Calculated properties

## CHNH$_2$* → CHNH* + H* on the Ni/Si-terminated NiSi(010) surface (lattice parameters b < a < c)
RPBE//rev-vdW-DF2 results
activation energy (E$_a$) relative to the adsorbed reactant state: 0.92 eV

## methyl-functionalized amorphous SiO$_2$ (model of SiOCH) with 2.8 Si-CH$_3$/nm² and 1.4 OH/nm², reaction O-H* + Ta(NtBu)(NMe2)3 → O-Ta(NHtBu)(NMe2)3* (Ta(NtBu)(NMe2)3 = (tert-butylimido)tris(dimethylamido)tantalum) at a full inhibitor layer of (dimethylamino)trimethylsilane (bound by SiMe3(NMe2) + H* → SiC3H9* + C2H7N; 0.7 per nm²), A = 1.45 nm², P = 10 Pa
transition-state theory on optB88-vdW//r2SCAN+rVV10 results
remark: not checked against measurements; one patch of a glass that a learned potential made; the product can fall back, so it assumes a further step that takes 1 s; the slab may have a lower form; with estimated vibrations
lg(r$_{net}$ / s⁻¹) per site, competing pathways excluded, T = 150 °C: 0.1
lg(r$_{net}$ / s⁻¹) per site, competing pathways excluded, T = 250 °C: -3.0
lg(r$_{net}$ / s⁻¹) per site, competing pathways excluded, T = 350 °C: -5.4

## ZrO$_2$:La (18.8 cat%) in the monoclinic P21/c phase with compensating V_O on 4.69% of sites, stress-free, Zr$_{26}$La$_6$O$_{61}$ SQS supercell, one configuration
r²SCAN results
remark: not checked against measurements
smallest of the three pseudocubic lattice parameters: 5.260 Å
pseudocubic lattice parameter b$_{pc}$, with a$_{pc}$ ≤ b$_{pc}$ ≤ c$_{pc}$: 5.310 Å
largest pseudocubic lattice parameter: 5.396 Å

## dissociation of adsorbed CHCHNH$_2$ into CHCHNH* and H* on Si-terminated NiSi$_2$(111)
harmonic transition-state theory on RPBE//rev-vdW-DF2 results
log10 of the rate constant of the forward reaction in s⁻¹ at 200 °C: 3.5
log10 of the rate constant of the forward reaction in s⁻¹ at 300 °C: 4.9
log10 of the rate constant of the forward reaction in s⁻¹ at 400 °C: 5.9
log10(k$_{rev}$/s⁻¹) at 300 °C, per site at unit coverages: 2.3

## gas-phase ion-pair process e⁻ + YI$_2$(OH) → YI$_2$⁺ + OH⁻ + e⁻
ωB97M-V//ωB97X-D3(BJ) results
remark: not checked against measurements
thermodynamic threshold energy at 0 K: 10.46 eV

## atomic Al adsorbed on Ir(111) precovered with 11.6 Al per nm², 1.03 nm² cell
rev-vdW-DF2 results
remark: the surface itself rearranges; the layer rearranges into a higher form than its reference, and a lower one may exist; the search may have missed a lower arrangement of the layer
adsorbate net charge from Bader charge analysis: 1.03 e
Δφ on adsorption: -0.02 eV
ω$_{max}$ of the adsorbate (harmonic): 254 cm^-1

## pair of neutral Sn atoms in vacuum, lowest electronic state identified
scalar-relativistic r2SCAN results
highest occupied molecular orbital energy at a separation of 0.35 Å: -5.64 eV
highest occupied molecular orbital energy at a separation of 0.4 Å: -5.73 eV
highest occupied molecular orbital energy at a separation of 0.45 Å: -5.88 eV
highest occupied molecular orbital energy at a separation of 0.5 Å: -5.75 eV
highest occupied molecular orbital energy at a separation of 0.6 Å: -3.36 eV
highest occupied molecular orbital energy at a separation of 0.7 Å: -3.02 eV

## amorphous InGaZnO4 of low density (4.75 g/cm³), In atom (bonded to 5 O at 2.07 to 2.24 Å), defect-free, quenched sample 7
LAK on r2SCAN geometries results
remark: such values missed their lab check, which had only other elements; a learned potential made the glass
indium-115 quadrupolar coupling C_Q: -100 MHz

## reactant complex of the gas-phase reaction MoOF4 + Si(OH)3(Si(OH)3) → MoO(Si(OH)3)F3 + SiF(OH)3, singlet; second reactant: a molecular model of an oxygen vacancy, which is an Si-Si bond; surface modeled: silica
PBE0-D3(BJ)//ωB97X-D3(BJ) results
remark: not checked against measurements
H − H(separated reactants) at 298 K: -76.5 kJ mol⁻¹

## CCH$_2$CH$_2$C(ads) → CCH$_2$CHC(ads) + H(ads) on the Ru(0001) surface
r2SCAN+rVV10//rev-vdW-DF2 results
remark: not checked against measurements
reaction energy relative to isolated adsorbed species, without coadsorbate interactions: -0.31 eV

## otherwise H-saturated Si(110) surface, band of the twist of SiH2 bonded to C and Si (mixed with the rock of CH3 bonded to Si; bend of SiH bonded to three Si; one mode per cell) at the reacting site after the step SiH3CH3(g) → SiH2CH3* + H* (at two bonded surface atoms (bare Si and bare Si)), computational cell 1.3 nm² in area
PBEsol results
remark: the product may have lower forms
harmonic normal-mode frequency: 579 cm^-1

## amorphous indium gallium zinc oxide with an atomic ratio of In:Ga:Zn = 1:3:2, Zn atom (bonded to 4 O at 1.95 to 2.02 Å), undefected host, quenched structure no. 5
LAK on r2SCAN geometries results
remark: such values missed their lab check; a learned potential made the glass
nuclear quadrupole coupling constant C_Q of ⁶⁷Zn: 25.0 MHz